HSE06 run on Mn3Sb, (111) thin film, ca. 9 Å thick (remark: doubtful) finished: vacuum work function = 3.99 eV
SOGGA run on Mo5Ta3 in No. 229 finished: N(E) within ~0.4 eV of E_F = 0.550 states/eV per atom
HISS+SOC run on KBrF6 in R-3m, (11-20) surface, 3.8 Å film finished: calculated band gap = 5.67 eV
vdW-DF-cx run on HfN2OZr in No. 107, neutral vacant Zr site, 25-atom supercell (remark: doubtful: the moment doesn't fit the electron count, so bands are partly filled on this k-mesh) finished: cell spin magnetic moment = 3.238 μ_B, maximum atom-resolved spin moment = 0.507 μ_B
MGGAC run on B8 AlP finished: N(E) within ~0.4 eV of E_F = 0.103 states/eV per atom
HSE06 run on Ge2Nb3(1 0 0) surface in No. 127, t_film = 10.2 Å (remark: doubtful: it includes the strain energy of another functional's geometry) finished: specific surface energy = 2.34 J m-2
r2SCAN run on Cu8Si(1 0 0) surface in No. 139, t_film = 3.8 Å finished: N(E) within ~0.2 eV of E_F = 0.396 states/eV per atom
HSE06 run on Ag7Cu3(0 1 0) surface in No. 38, t_film = 6.0 Å finished: vacuum work function = 4.16 eV
r2SCAN run on TaW3Mo8 in Immm, (001) surface, 9.4 Å film finished: N(E) within ~0.2 eV of E_F = 0.910 states/eV per atom
PBEsol run on IrScY in No. 189 finished: elastic stiffness coefficient c33 = 122.0 GPa, elastic stiffness coefficient c44 = 24.33 GPa, Hill-averaged Poisson ratio = 0.399, isotropic aggregate V_P = 3.974 km/s, isotropic aggregate V_S = 1.632 km/s, θ_D^el = 199.0 K
mBEEF run on Bi2CsRbS4(1 0 0) surface in No. 5, t_film = 7.8 Å (remark: doubtful: it includes the strain energy of another functional's geometry) finished: specific surface energy = 0.20 J m-2
HISS+SOC run on RbK2SnSb3 in Cm, (010) surface, 10.8 Å film finished: vacuum work function = 3.24 eV